Compound, Space group, Theory, Remark, Alloy formation enthalpy from the Pm3̄m parent compounds BaZrO₃ and CaZrO₃ [meV atom⁻¹]
BaCaZr₂O₆, #225, rigid-ion Morse (force field), doubtful: the cell and its end members may not have kept one structure, 5.518